crystal & space group & case & functional & remark & result \\
\hline
MoF6 adsorbed on Si-terminated Mo3Si(110) precovered with 14.8 H per nm² & - & 1.35 nm² cell & rev-vdW-DF2 & - & shortest F–Mo bond length between adsorbate and surface 2.21 Å; shortest F–Si bond length between adsorbate and surface 1.75 Å; longest Mo-F bond length in the adsorbate 2.19 Å \\
second activated complex formed as H3PO4 splits the silicon–oxygen bond of SiF3-OSi(OH)3 (a cluster mimicking SiO2) in aqueous solution & - & no further explicit waters, etchant at 1 mol/L, associative path; at this point: H transfer & ωB97M-V/SMD//B3LYP-D4 & - & Wiberg bond index of the Si–O bond to the leaving group 0.47; IAO charge on the central Si atom 2.05 e; IAO-derived partial atomic charge on the O being displaced -0.92 e \\
an N vacancy with added H near the interface of HfO2 on GaN(0001) & - & 1.5 Å into the GaN from interface 1, the Ga face, (0001), of GaN against HfO2 & r2SCAN & one site in one model; a metastable level in HSE06; the passivant doesn't stay bonded at the defect; includes a wider rearrangement of the stack; its depth differs with its charge; the same calculation in HSE06 missed its lab check & Fermi level position above the GaN VBM where the stable charge state changes between +4 and +3 2.36 eV; Fermi level position above the GaN VBM where the stable charge state changes between +3 and +2 0.72 eV \\
bare Pt(111) & - & ordered monolayer of the amine C12H27N (R-NH2 → RNH2*, R = dodecyl), 3.75 molecules per nm², 1 per cell & optB88-vdW on rev-vdW-DF2 geometries & not checked against measurements; noisy by about 0.05 eV & work function of the unfunctionalized surface 6.00 eV \\
beta-SiC & - & Au atom occupying a Si lattice site, 3C polytype, charge 0, spin 3/2, about Td symmetry, nucleus: Si with 4 C at 1.88 to 1.89 Å, 5.34 Å from the atom with the most spin, mean of 12 alike & r2SCAN on HSE06 geometries & the isotropic part lacks core polarization & isotropic ²⁹Si hyperfine parameter A_iso 0.81 MHz; silicon-29 dipolar hyperfine coupling constant (A∥ − A_iso)/2 -0.12 MHz \\
interstitial H near the interface of SiO2 on relaxed Si0.25Ge0.75(001) & - & 8.7 Å from interface 1 toward the Si0.25Ge0.75 bulk, bonded to 1 Ge and 1 Si when q = +1, to 1 Si when q = -1 & HISS & one site in one model; its depth differs with its charge; the same calculation in HSE06 missed its lab check & effective correlation energy U (negative for negative-U behavior), charge state 0 -0.39 eV \\
ZnInGaO4 & R3m & K on In's site, ordered model, charge -2 & PBEsol & its small supercell probably lowers the symmetry & shortest K–O distance around K (×3) 2.48 Å; K–O bond-stretching force constant (3 nearest O neighbours) 2.7 eV/Å²; K–O distance (4th to 6th nearest O atoms) 2.50 Å; K–O stretching force constant for the 4th to 6th nearest O atoms 2.4 eV/Å² \\
the reaction Ru(CO)5(g) + Al(CH3)3(g) → RuAl(s) + 3/2 C2H6(g) + 5 CO(g) & - & - & ωB97M-V with measured sublimation enthalpies and rev-vdW-DF2's formation energy of the solid & this method missed its lab check & enthalpy of reaction at 298 K -0.46 eV \\
antipolar orthorhombic (Pbca) HfO2 with Sr on 6.25% of the cation sites and compensating vacancies on 3.12% of the O sites & - & clamped to the polar phase's (001) plane at +2% biaxial strain, in its own lowest orientation, one quasi-random Hf30Sr2O62 cell & r2SCAN+rVV10 & - & ECN of Sr 7.3; mean interatomic distance from Sr to its bonded neighbors 2.543 Å; ECN of Hf 6.5; mean interatomic distance from Hf to its bonded neighbors 2.131 Å; ECN of O 3.2; mean interatomic distance from O to its bonded neighbors 2.132 Å \\
CHF3 adsorbed on GaN(0001) with OH on 3/4 of the top Ga atoms and H2O on the remaining 1/4 & - & molecular adsorbate, areal density 0.95 nm⁻² & rev-vdW-DF2//r2SCAN+rVV10 & not checked against measurements; the slab has an unscreened polarization field; the surface is metastable, as it has a lower form & E_ads (negative for stable adsorption) -0.24 eV \\
amorphous In-Ga-Zn oxide (In:Ga:Zn = 10:1:1) & - & 12 O atoms (those within 4 Å of the defect) at interstitial H (charge -1; as H on metal; nearest metals In at 1.9 Å, In at 2.1 Å, Ga at 2.3 Å, Ga at 2.6 Å and In at 2.8 Å) & r2SCAN & not checked against measurements; a learned potential made the glass; usually not the lowest form at this charge; without the cell's charged background, about 0.2 eV higher per unit of positive charge & average initial-state O 1s core-level binding energy shift relative to the same atoms in the defect-free structure -0.01 eV \\
amorphous Si2N2O with 1.7 NH2, 3.4 OH and 3.4 NH per nm² & - & etch step (*N)(*O)2Si(NH2) + H2O(g) → (*N)(*O)Si(NH2)(OH) + *OH (H2O breaking the Si-O back bond), at the Si that starts bonded to O at 1.63, O at 1.64, N at 1.71 and N at 1.72 Å, whose 1.63 Å bond breaks, 1.18 nm² cell & rev-vdW-DF2//r2SCAN+rVV10 & r2SCAN+rVV10 missed its lab check on barriers; a higher saddle may lie on the way; its edge-sharing tetrahedra may be unusually reactive; one patch of a glass that a learned potential made; one site of one small amorphous model; the surface is metastable, as it has a lower form & energy barrier from the adsorbed reactants to the transition state 1.50 eV; transition-state energy minus the sum of the isolated reactant energies 0.65 eV; activation energy of the reverse reaction 0.37 eV \\
reactant complex of the gas-phase protolysis Al(CH3CH(CH3)O)(CH3)2 + CH3C(O)OH → Al(CH3CH(CH3)O)(CH3C(O)O)(CH3) + CH4 & - & singlet state & ωB97X-D3(BJ) & - & ΔS(298 K, 1 bar) relative to separated reactants -194.5 J/(mol K); Σq_Hirshfeld (atoms of reactant 1) -0.25 e \\
entrance-channel complex of the protolysis ZrCl4(g) + (CH3)3CNH2(g) → Zr((CH3)3CNH)Cl3(g) + HCl(g) & - & singlet state & ωB97X-D3(BJ) & - & d(H–Cl) for the bond formed by the reaction 2.67 Å; H-Cl Mayer bond order (bond formed by the reaction) 0.00 \\
Re–Ir pair (neutral atoms, isolated) & - & pair energy minus the sum of the isolated-atom energies, lowest state found & scalar-relativistic MP2 & not checked against measurements; lacks spin-orbit coupling, which matters here; less sure, as one determinant describes the pair poorly & pair potential V(r) at r = 1.3 Å 63.01 eV; pair potential V(r) at r = 2 Å -3.639 eV \\
the reactant complex of the gas-phase protolysis CuCl + HBr → CuBr + HCl & - & singlet & r2SCAN-D4//ωB97X-D3(BJ) & not checked against measurements & enthalpy relative to the separated reactants at 298 K -103.2 kJ/mol \\
missing O atom with H added, near the boundary of amorphous HfO2 on amorphous SiO2 & - & a-HfO2 side of interface 1, d = 2.0 Å & HSE06 & one site in one model; a metastable level; the passivant doesn't stay bonded at the defect; a nearby site is lower; a lower state of another sort isn't counted; includes a wider rearrangement of the stack; this method missed its lab check & (+3/+2) charge transition level above the VBM of amorphous HfO2 4.14 eV \\
isopropyl alcohol (IPA) on a clean Al(111) surface & - & molecular adsorbate, areal density 0.91 nm⁻² & r2SCAN+rVV10 & this method missed its lab check & E_ads (negative for stable adsorption) -0.69 eV \\
monoclinic HfO2 & P21/c & O vacancy neighboring a Ti atom occupying a Hf lattice site, at the O site with 3 Hf neighbors (average distance 2.08 Å), spin moment 0 μB in the +2 charge state and 1 μB in the +1 charge state & HISS & - & configuration-coordinate difference ΔQ between the q = +2 and q = +1 equilibrium geometries 1.74 amu^½ Å; largest single-atom relaxation between charge states +2 and +1 0.12 Å \\
GaSb & F-43m & sheared along [11-2] on (111) with all other stress components relaxed to a constant 2 GPa hydrostatic tension, stress and strain in excess of their hydrostatic values & r2SCAN & - & strain enthalpy ΔH at shear strain γ = 42% 265.2 meV per atom; strain enthalpy ΔH at shear strain γ = 45.5% 294.1 meV per atom \\
gaseous SnF(hmds)⁻ & - & doublet, anion of: (bis(trimethylsilyl)amido)fluorotin & ωB97X-D3(BJ) & - & Hirshfeld charge q(Sn) 0.01 e; Hirshfeld charge q(F) -0.38 e; Hirshfeld fragment charge, hmds -0.63 e; integrated spin density on the Sn atom (Hirshfeld partitioning) 0.79; integrated spin density on the F atom (Hirshfeld partitioning) 0.04; Hirshfeld spin population on the bis(trimethylsilyl)amido ligand 0.17 \\
initially bare Si(100), with buckled dimers (p(2×2)), then modified (added HBr: 1.7 per nm²) & - & recoil ejection of SiBr from the surface, kick along the outward normal to the group SiBr as a whole, which has 3 Si-Si bonds to the surface and whose Si lies 2.08 Å below the highest atom, 1.18 nm² cell at 0 K & r2SCAN molecular dynamics & not checked against measurements; it's so stretched that it may come apart & outward E_kin of SiBr after escape (estimate for 18.89 eV recoil) 7.89 eV \\
amorphous In-Zn oxide (In:Zn = 5:1) & - & O atom (bonded to 4 In; 3.81 Å from the defect) at an O vacancy (charge +2; the missing O was bonded to 2 In and 1 Zn; nearest metals Zn at 2.3 Å, In at 2.5 Å, In at 2.9 Å, Zn at 3.2 Å and In at 3.2 Å) & r2SCAN & such values missed their lab check; a learned potential made the glass & NQCC C_Q for ¹⁷O 4.24 MHz; asymmetry parameter of the nuclear quadrupole interaction 0.46 \\
the aqueous cleavage of the Si-Si bond of SiH2(SiH3)-SiH3 (a cluster model of silicon) by HF2⁻ & - & 4 further explicit waters, etchant at 1 mol/L, associative path & DLPNO-CCSD(T)/CBS//B3LYP-D4 plus ωB97M-V/SMD solvation & this method missed its lab check & Gibbs free energy of the reactant complex relative to the separated reactants at 25 °C 32.0 kJ/mol; first transition-state Gibbs energy referenced to infinitely separated reactants (silicon–fluorine bond formation and 2 hydrogen transfers, 25 °C) 79.6 kJ/mol; G_rel of the intermediate (adduct, 25 °C, separated reactants as reference) 72.9 kJ/mol; ΔG(TS2) vs. separated reactants (Si–Si cleavage, 2 H transfers, 25 °C) 120.4 kJ/mol; G(product complex) − G(separated reactants) at 25 °C -53.3 kJ/mol \\